First-principles data

Crystal	Symmetry	System	Method	Average volume per atom [Å³ per atom]
InGaNSb	R3m	+2% biaxial strain in the (0001) plane	MACE-MPA-0 (machine-learned potential)	22.8